Formula & Space group & Case & Functional & Ionization potential [eV] \\
\hline
AlBNP(010) slab & Cm & 7.7 Å film & PBEsol & 4.53 \\
Mg3SSeTe(11-20) slab & P3m1 & 8.5 Å film & PBEsol & 5.76 \\